## α-BeO, defect pair of a F-for-O substitution and a F-for-O substitution (F(O)–F(O)), in its lowest form at each charge
HSE06 hybrid DFT results
remark: the pair may not be bound; not checked against measurements
transition level above the valence band top at a hydrostatic volume change of -1.5% (+2/0): 6.780 eV
transition level above the valence band top at a hydrostatic volume change of +1.5% (+2/0): 6.713 eV
transition level above the valence band top at -2% biaxial strain in the (001) plane (+2/0): 6.926 eV
transition level above the valence band top at +2% biaxial strain in the (001) plane (+2/0): 6.483 eV
transition level above the valence band top at -1% strain under uniaxial stress along [100] in the most favourable orientation (+2/0): 6.773 eV
transition level above the valence band top at +1% strain under uniaxial stress along [100] in the most favourable orientation (+2/0): 6.669 eV

## c-Si, defect pair of a Pt substitutional and a Te substitutional (Pt(Si)–Te(Si)), in its lowest form at each charge
HSE06 hybrid DFT results
transition level above the valence band top at a hydrostatic volume change of -1.5% (+2/+1): 0.267 eV
transition level above the valence band top at a hydrostatic volume change of +1.5% (+2/+1): 0.268 eV
transition level above the valence band top at -2% biaxial strain in the (001) plane in the most favourable orientation (+2/+1): 0.110 eV
transition level above the valence band top at +2% biaxial strain in the (001) plane in the most favourable orientation (+2/+1): 0.020 eV
transition level above the valence band top at -1% strain under uniaxial stress along [110] in the most favourable orientation (+2/+1): 0.163 eV
transition level above the valence band top at +1% strain under uniaxial stress along [110] in the most favourable orientation (+2/+1): 0.245 eV

## wurtzite GaN (P63mc), defect pair of a Zn-for-Ga substitution and a Zn-for-Ga substitution (Zn(Ga)–Zn(Ga)), in its lowest form at each charge
HSE06 hybrid DFT results
remark: not checked against measurements
transition level above the valence band top at a hydrostatic volume change of -1.5% (0/-1): 0.335 eV
transition level above the valence band top at a hydrostatic volume change of +1.5% (0/-1): 0.315 eV
transition level above the valence band top at -2% biaxial strain in the (001) plane (0/-1): 0.356 eV
transition level above the valence band top at -1% strain under uniaxial stress along [100] in the most favourable orientation (0/-1): 0.256 eV
transition level above the valence band top at +1% strain under uniaxial stress along [100] in the most favourable orientation (0/-1): 0.269 eV

## baddeleyite-type HfO2, defect pair of a Lu-for-Hf substitution and a Ti-for-Hf substitution (Lu(Hf)–Ti(Hf)), in its lowest form at each charge
HSE06 hybrid DFT results
remark: the supercell may bias an open shell's anisotropy; not checked against measurements
transition level above the valence band top at a hydrostatic volume change of -1.5% (0/-1): 0.535 eV
transition level above the valence band top at a hydrostatic volume change of +1.5% (0/-1): 0.497 eV
transition level above the valence band top at -2% biaxial strain in the (001) plane (0/-1): 0.502 eV
transition level above the valence band top at +2% biaxial strain in the (001) plane (0/-1): 0.548 eV
transition level above the valence band top at -1% strain under uniaxial stress along [100] (0/-1): 0.529 eV
transition level above the valence band top at +1% strain under uniaxial stress along [100] (0/-1): 0.493 eV

## tetragonal rutile SnO2, defect pair of a Ga-for-Sn substitution and a Sb-for-Sn substitution (Ga(Sn)–Sb(Sn)), in its lowest form at each charge
HSE06 hybrid DFT results
remark: the pair may not be bound; the supercell may bias an open shell's anisotropy; its two charges lie on unlike sites or axes; a charge isn't stable at this strain; not checked against measurements
transition level above the valence band top at a hydrostatic volume change of -1.5% (+2/+1): -0.015 eV
transition level above the valence band top at -2% biaxial strain in the (001) plane (+2/+1): -0.026 eV

## ordered Hf0.5Zr0.5O2 (Pc), defect pair of an Y-for-Hf substitution and a H interstitial defect (Y(Hf)–H(i)), an ordered alloy, in its lowest form at each charge
HSE06 hybrid DFT results
remark: the supercell may bias an open shell's anisotropy; not checked against measurements
transition level above the valence band top at a hydrostatic volume change of -1.5% (+1/0): 0.428 eV
transition level above the valence band top at a hydrostatic volume change of +1.5% (+1/0): 0.471 eV
transition level above the valence band top at -2% biaxial strain in the (001) plane (+1/0): 0.426 eV
transition level above the valence band top at +2% biaxial strain in the (001) plane (+1/0): 0.482 eV
transition level above the valence band top at -1% strain under uniaxial stress along [100] (+1/0): 0.462 eV
transition level above the valence band top at +1% strain under uniaxial stress along [100] (+1/0): 0.437 eV

## wurtzite AlN, defect pair of a Si-for-Al substitution and an Y-for-Al substitution (Si(Al)–Y(Al)), in its lowest form at each charge
HSE06 hybrid DFT results
remark: not checked against measurements
transition level above the valence band top at a hydrostatic volume change of -1.5% (0/-1): 5.432 eV
transition level above the valence band top at a hydrostatic volume change of +1.5% (0/-1): 5.304 eV
transition level above the valence band top at -2% biaxial strain in the (001) plane (0/-1): 5.611 eV
transition level above the valence band top at -1% strain under uniaxial stress along [100] in the most favourable orientation (0/-1): 5.401 eV
transition level above the valence band top at +1% strain under uniaxial stress along [100] in the most favourable orientation (0/-1): 5.294 eV

## Si2N2O (Cmc21), Bi on Si's site, in its lowest form at each charge
HSE06 hybrid DFT results
remark: the supercell may bias an open shell's anisotropy; not checked against measurements
transition level above the valence band top at a hydrostatic volume change of -1.5% (+1/0): 1.962 eV
transition level above the valence band top at a hydrostatic volume change of +1.5% (+1/0): 1.851 eV
transition level above the valence band top at -2% biaxial strain in the (001) plane (+1/0): 2.136 eV
transition level above the valence band top at +2% biaxial strain in the (001) plane (+1/0): 1.759 eV
transition level above the valence band top at -1% strain under uniaxial stress along [100] (+1/0): 1.981 eV
transition level above the valence band top at +1% strain under uniaxial stress along [100] (+1/0): 1.819 eV

## alpha-Al2O3 (R-3c), defect pair of a Si-for-Al substitution and a Zn-for-Al substitution (Si(Al)–Zn(Al)), in its lowest form at each charge
HSE06 hybrid DFT results
remark: the pair may not be bound; its two charges lie on unlike sites or axes; not checked against measurements
transition level above the valence band top at a hydrostatic volume change of -1.5% (0/-2): 7.563 eV
transition level above the valence band top at a hydrostatic volume change of +1.5% (0/-2): 7.248 eV
transition level above the valence band top at -2% biaxial strain in the (001) plane (0/-2): 7.724 eV
transition level above the valence band top at +2% biaxial strain in the (001) plane (0/-2): 6.845 eV
transition level above the valence band top at -1% strain under uniaxial stress along [100] in the most favourable orientation (0/-2): 7.453 eV
transition level above the valence band top at +1% strain under uniaxial stress along [100] in the most favourable orientation (0/-2): 7.296 eV

## A-La2O3, defect pair of an Al-for-La substitution and a Ge-for-La substitution (Al(La)–Ge(La)), in its lowest form at each charge
HSE06 hybrid DFT results
remark: depends on the cell's size; its two charges lie on unlike sites or axes; not checked against measurements
transition level above the valence band top at a hydrostatic volume change of -1.5% (-1/-3): 4.574 eV
transition level above the valence band top at a hydrostatic volume change of +1.5% (-1/-3): 4.373 eV
transition level above the valence band top at -2% biaxial strain in the (001) plane (-1/-3): 4.866 eV
transition level above the valence band top at +2% biaxial strain in the (001) plane (-1/-3): 3.965 eV
transition level above the valence band top at -1% strain under uniaxial stress along [100] in the most favourable orientation (-1/-3): 4.451 eV
transition level above the valence band top at +1% strain under uniaxial stress along [100] in the most favourable orientation (-1/-3): 4.393 eV